First-principles data

At the MACE-MPA-0 (machine-learned potential) level, Sc2B2S5O (space group C2, No. 5) shows a shear sound speed (polycrystalline) of 3.154 km/s and a ΘD (elastic) of 407.5 K.

At the DFT-PBEsol level, the (110) surface of Fe2Ni (space group Cmme) (3.5 Å film) (remark: doubtful: the cell's symmetry or starting geometry may have kept it from a lower structure) shows a surface formation energy of 2.75 J m-2.

According to DFT (r2SCAN), a Se substitutional on Cl (Se_Cl) in cubic SrCl2 (12.5% Se substitution) has an a-axis lattice constant of 7.047 Å, an average of the 4 shortest interatomic distances from the doping site of 3.111 Å and a ΔV/V (per-atom volumes) of 2.322 %.

According to DFT-PBE, Cs2O (space group R-3m, No. 166) has an a-axis lattice constant of 4.264 Å, a c-axis lattice parameter of 22.44 Å, a ρ of 3.974 g/cm3, an average nearest-neighbor distance of 2.893 Å and a minimum interatomic distance of 2.893 Å. Experiment gives it a = 4.256, c = 18.99 Å (anti-CdCl2 type, single crystal, single-crystal X-ray diffraction) and a density of 4.65 g/cm³.

At the DFT-PBEsol level, a (100)-oriented surface of TiSiGe (space group Fdd2, No. 43) (slab thickness = 4.9 Å) shows a theoretical bandgap of 0.00 eV.

At the HSE06@PBE level, the (110) surface of thortveitite-type Cd2As2O7 (space group C2/m) (11.1 Å film) shows a VBM depth below vacuum of 8.61 eV.

According to DFT-PBEsol, a (11-20)-oriented surface of InScO3 (space group R3c, No. 161) (slab thickness = 10.8 Å) has a surface formation energy of 1.42 J m-2.

At the DFT-PBEsol level, NbHfCP (space group P4/mmm, No. 123) shows a DOS near EF (about ±0.4 eV) of 0.442 states/eV per atom and a frequency of the highest optical mode at Γ in the computed cell of 462.8 1/cm.

According to DFT-PBE, a neutral Ga-site vacancy (V_Ga) in GaSb-I (32-atom supercell) has a mean outward relaxation of the nearest neighbours around the defect of -0.357 Å and a maximum displacement of a host atom from its unrelaxed position of 0.357 Å.

According to hybrid DFT (HSE06), WS2 (space group P63/mmc, No. 194) has a theoretical largest Eg near the Fermi energy of 1.429 eV and a theoretical highest occupied to lowest unoccupied eigenvalue gap of 1.429 eV. Measurements on it find a band gap of 1.35 eV (layer-type).

According to PW91, a (100)-oriented surface of ordered Ge0.5Si0.5O2 (space group Cmmm, No. 65) (slab thickness = 9.2 Å) has a VBM depth below vacuum of 7.86 eV.

According to DFT (r2SCAN), a (11-20)-oriented surface of Zn2BeS2Se (space group P3m1, No. 156) (slab thickness = 5.6 Å) has a VBM depth below vacuum of 6.23 eV.

According to r²SCAN+rVV10, a two-dimensional (2D) nanosheet of GeBiSbTe4 (space group R3m, No. 160) (1-layer-thick film) (remark: doubtful) has an electron affinity (EA) of 4.73 eV.

According to LAK, a neutral Ba vacancy in Ba2ZrTiO6 (space group Fm-3m) (40-atom cell, from the pure elements) (remark: doubtful: it includes the strain energy of another functional's geometry) has a formation energy E_f of 9.34 eV.

At the DFT (r2SCAN) level, a (010)-oriented surface of Al2GaAs3 (space group Imm2, No. 44) (slab thickness = 18.3 Å) shows a VBM depth below vacuum of 5.42 eV.

At the MACE-MPA-0 (machine-learned potential) level, IrRu2HfO8 (space group P2/m, No. 10) shows a modulus of rigidity (Hill average) of 74.66 GPa, a Young's modulus (Voigt–Reuss–Hill average) of 201.1 GPa and an isotropic Poisson ratio (VRH) of 0.347.